Simulation summary

compound & case & theory & remark & result \\
\hline
amorphous In-Ga-Zn oxide (In:Ga:Zn = 1:3:6) & Zn atom (bonded to 4 O; 3.51 Å from the defect) at interstitial H (charge +1; as a hydroxyl; nearest metals Ga at 2.4 Å, Ga at 2.5 Å, Zn at 2.8 Å, In at 3.4 Å and Zn at 3.5 Å) & HSE06 on r²SCAN geometries & such values missed their lab check; a learned potential made the glass & ⁶⁷Zn quadrupolar coupling constant C_Q 13.0 MHz \\
a-InZnO (In:Zn = 1:2) & Zn atom (bonded to 5 O; to 4 O without the defect; 3.96 Å from the defect) at an O vacancy (charge 0; the missing O was bonded to 1 In and 3 Zn; nearest metals Zn at 1.5 Å, Zn at 1.7 Å, Zn at 1.8 Å, In at 2.8 Å and In at 2.9 Å) & HSE06 on r²SCAN geometries & such values missed their lab check; a learned potential made the glass & ⁶⁷Zn quadrupolar coupling constant C_Q -21.8 MHz \\
amorphous Ga-Zn oxide (Ga:Zn = 1:5) & Zn atom (bonded to 4 O; 3.91 Å from the defect) (the higher in coupling of 2 such) at an O vacancy holding two H (charge +2; as one H on metal and a hydroxyl; the missing O was bonded to 4 Zn; nearest metals Zn at 1.9 Å, Zn at 2.0 Å, Zn at 2.4 Å, Zn at 2.7 Å and Zn at 3.5 Å) & r²SCAN & such values missed their lab check; a learned potential made the glass & ⁶⁷Zn quadrupolar coupling constant C_Q 33.0 MHz; electric-field-gradient (EFG) asymmetry η 0.68 \\
amorphous In-Ga-Zn oxide (In:Ga:Zn = 1:1:4) & Zn atom (neighbours O at 1.94, 1.98 and 2.14 Å; H at 1.62 Å; nearest metal Zn at 2.93 Å; 1.62 Å from the defect) at an O vacancy holding one H (charge -1; as H on metal; the missing O was bonded to 1 Ga and 2 Zn; nearest metals Ga at 1.6 Å, Zn at 1.7 Å, Zn at 2.3 Å, Zn at 3.1 Å and Zn at 3.2 Å) & HSE06 on r²SCAN geometries & such values missed their lab check; a learned potential made the glass; metals trap two of the electrons, and in HSE06 such forms are almost never as stable as charge +1 & ⁶⁷Zn quadrupolar coupling constant C_Q 21.0 MHz; electric-field-gradient (EFG) asymmetry η 0.46 \\
amorphous mixed oxide of indium, gallium and zinc in the atomic proportions 1:2:1 & Zn atom (bonded to 4 O; 2.74 Å from the defect) at an O vacancy (charge +2; the missing O was bonded to 1 In and 2 Ga; nearest metals In at 2.4 Å, Ga at 2.4 Å, Zn at 2.7 Å, Zn at 2.8 Å and Zn at 3.0 Å) & LAK on r²SCAN geometries & such values missed their lab check; a learned potential made the glass & ⁶⁷Zn quadrupolar coupling constant C_Q 14.0 MHz \\
amorphous mixed oxide of indium, gallium and zinc in the atomic proportions 2:1:3 & Zn atom (bonded to 4 O at 1.96 to 2.02 Å), pristine, quenched model 3 & LAK on r²SCAN geometries & such values missed their lab check; a learned potential made the glass & ⁶⁷Zn quadrupolar coupling constant C_Q 21.8 MHz \\
amorphous Ga-Zn oxide (Ga:Zn = 1:2) & Zn atom (bonded to 4 O; 2.85 Å from the defect) at interstitial H (charge -1; as H on metal; nearest metals Zn at 1.6 Å, Zn at 1.7 Å, Ga at 2.5 Å, Zn at 2.9 Å and Zn at 2.9 Å) & LAK on r²SCAN geometries & such values missed their lab check; a learned potential made the glass; usually not the lowest form at this charge; includes a lasting rearrangement of the glass & ⁶⁷Zn quadrupolar coupling constant C_Q 24.8 MHz \\
amorphous mixed oxide of indium, gallium and zinc in the atomic proportions 1:3:2 & Zn atom (bonded to 4 O; 3.20 Å from the defect) at an O vacancy (charge +2; the missing O was bonded to 2 In and 1 Ga; nearest metals In at 2.2 Å, Ga at 2.8 Å, In at 3.0 Å, Zn at 3.2 Å and Ga at 3.3 Å) & r²SCAN & such values missed their lab check; a learned potential made the glass & ⁶⁷Zn quadrupolar coupling constant C_Q 30.4 MHz; electric-field-gradient (EFG) asymmetry η 0.59 \\